Calculated properties

formula & symmetry & functional & remark & result \\
\hline
AgCoPdO4 & Imma & r²SCAN+U shifted to the HSE06 gap & - & calculated onset energy in excess of the band gap Eg 0.31 eV; photon energy at which the direct absorption coefficient reaches 10 μm⁻¹ 1.96 eV; direct-transition absorption coefficient α(589 nm) 19 per μm; limiting efficiency of a 0.5-micrometre-thick solar cell based on the direct absorption spectrum 21.7 % \\
K11Cd2Sb5 & P-1 & r²SCAN+rVV10 & - & Cd–Sb nearest-neighbor distance 2.85 angstrom; K–Sb nearest-neighbor distance 3.41 angstrom; nearest-neighbour spacing d(K–K) 3.43 angstrom; K–Cd nearest-neighbor distance 3.50 angstrom \\
Sr2Cu2In & Immm & r2SCAN & - & elastic shear modulus 19.9 GPa; E 51.5 GPa; negative ratio of transverse to axial strain 0.30; density 5.43 g/cm3; inverse volume compressibility 41.0 GPa; universal anisotropy index (5G_V/GR + KV/KR − 6) 0.62 \\
Co2Ni2Pt3 & C2/m & r2SCAN & - & absolute value of the nuclear quadrupole coupling constant of nickel 4.37 MHz; highest NQR transition frequency for Ni 2.28 MHz \\
InZr2Te4 & P2/m & r²SCAN+rVV10 & metallic, and in good metals electrons carry most of the heat & B/G 1.53; longitudinal sound velocity 3.04 km s⁻¹; shear wave velocity 1.79 km s⁻¹; average speed of sound 1.99 km s⁻¹; TD 184 K; minimum phonon thermal conductivity 0.36 W/m-K \\
Li2MnPuSe4 & P2/m & r2SCAN & - & centroid of the occupied Se 4p PDOS (EF = 0) -2.60 eV \\
SrGaAlTe4 & P4/nbm & r²SCAN+rVV10 & - & ⟨q_Bader⟩(Sr) 1.52 e; ⟨q_Bader⟩(Ga) 0.67 e; ⟨q_Bader⟩(Al) 2.00 e; ⟨q_Bader⟩(Te) -1.05 e \\
NiTiSnS3 & P21/m & r2SCAN & - & principal EFG component Vzz at the Ni site 1.74 ×10²¹ V/m²; Ni quadrupolar asymmetry parameter ηQ 0.16; absolute value of the nuclear quadrupole coupling constant of nickel 6.83 MHz; highest NQR transition frequency for Ni 3.43 MHz; principal EFG component Vzz at the Ti site -1.90 ×10²¹ V/m²; Ti quadrupolar asymmetry parameter ηQ 0.35 \\